Computed values

[r2SCAN+rVV10] S-adsorbed Cu(110) (θ = 16.7 S/nm², initially adsorbate-free surface), 0.72 nm² surface cell (remark: a rebuilt layer, which a real surface needn't reach): pre-modification mean Bader charge, lifted surface Cu bonded to 3 added S = -0.01 e, Bader charge after modification (mean), lifted surface Cu bonded to 3 added S = 0.48 e, mean length before the modification step of the back bonds to copper that remain intact, at a lifted surface copper atom bonded to 3 of the added sulfur atoms = 2.485 Å, post-modification mean bond distance of intact back bonds to Cu for lifted surface Cu coordinated by 3 added S = 2.749 Å
[r2SCAN+rVV10] HF/fluorinated In2O3(111) (bixbyite, 3.4 HF per nm² adsorbed on a surface with 3.4 bridging F per nm²), 1.78 nm² surface cell (remark: a rebuilt layer, which a real surface needn't reach): initial mean Bader charge of surface In later bonded to 1 added F = 1.95 e, mean QTAIM (Bader) atomic charge of surface In in the modified surface, 1 added F attached = 2.00 e, ⟨d⟩ before modification (intact back bonds to F and O, surface In receiving 1 added F) = 2.194 Å, mean bond length of the unbroken In–F and In–O backbonds after surface modification (surface In bound to 1 of the added F atoms) = 2.206 Å
[r2SCAN+rVV10] H-terminated Si(111) (one H per top Si atom) with 3.5 HCl per nm² adsorbed, 1.15 nm² surface cell (remark: a rebuilt layer, which a real surface needn't reach): initial mean Bader charge of surface Si later bonded to 1 added H = -0.01 e, mean QTAIM (Bader) atomic charge of surface Si in the modified surface, 1 added H attached = 0.69 e, initial mean bond distance to back-bonded Si neighbours, intact bonds, for surface Si that takes up 1 added H = 2.351 Å, mean Si–Si back-bond length after modification, intact back bonds of surface Si bonded to 1 added H = 2.340 Å
[r2SCAN+rVV10] initially unmodified, bare monoclinic ZrO2(-111) in which 3.0 O per square nanometre have each given way to 2 Cl, 1.33 nm² surface cell: initial mean Bader charge of surface Zr later bonded to 1 added Cl = 2.65 e, mean QTAIM (Bader) atomic charge of surface Zr in the modified surface, 1 added Cl attached = 2.64 e, initial mean bond distance to back-bonded O neighbors, intact bonds, for surface Zr that takes up 1 added Cl = 2.165 Å, mean d(Zr–O) of intact back bonds, post-modification, surface Zr with 1 added Cl = 2.145 Å
[r2SCAN+rVV10] O-adsorbed Al(110) (θ = 26.7 O/nm², initially adsorbate-free surface), 0.90 nm² surface cell (remark: a rebuilt layer, which a real surface needn't reach): initial mean Bader charge of surface Al later bonded to 3 added O = 0.00 e, initial mean bond distance to back-bonded Al neighbours, intact bonds, for surface Al that takes up 3 added O = 2.819 Å, mean Al–Al back-bond length after modification, intact back bonds of surface Al bonded to 3 added O = 2.893 Å
[r2SCAN+rVV10] initially unmodified, bare monoclinic HfO2(-111) in which 6.9 O per square nanometre have each given way to 2 Br, 1.31 nm² surface cell (remark: a rebuilt layer, which a real surface needn't reach): initial mean Bader charge of surface Hf later bonded to 2 added Br = 2.69 e, mean QTAIM (Bader) atomic charge of surface Hf in the modified surface, 2 added Br attached = 2.61 e, initial mean bond distance to back-bonded O neighbors, intact bonds, for surface Hf that takes up 2 added Br = 2.149 Å, mean d(Hf–O) of intact back bonds, post-modification, surface Hf with 2 added Br = 2.082 Å
[r2SCAN+rVV10] initially clean β-Si3N4(10-10) surface after adsorption of 1.5 HCl molecules per nm², 1.32 nm² surface cell (remark: a rebuilt layer, which a real surface needn't reach): initial mean Bader charge of surface N later bonded to 1 added H = -2.28 e, mean QTAIM (Bader) atomic charge of surface N in the modified surface, 1 added H attached = -2.04 e, initial mean bond distance to back-bonded Si neighbors, intact bonds, for surface N that takes up 1 added H = 1.614 Å, mean d(N–Si) of intact back bonds, post-modification, surface N with 1 added H = 1.690 Å
[r2SCAN+rVV10] pristine a-InGaZnO4 after adsorption of 12.0 H/nm², 1.16 nm² surface cell (remark: a rebuilt layer, which a real surface needn't reach; one patch of a glass that a learned potential made): initial mean Bader charge of surface Ga later bonded to 1 added H = 1.89 e, mean QTAIM (Bader) atomic charge of surface Ga in the modified surface, 1 added H attached = 1.65 e, initial mean bond distance to back-bonded O neighbors, intact bonds, for surface Ga that takes up 1 added H = 1.881 Å, mean d(Ga–O) of intact back bonds, post-modification, surface Ga with 1 added H = 1.889 Å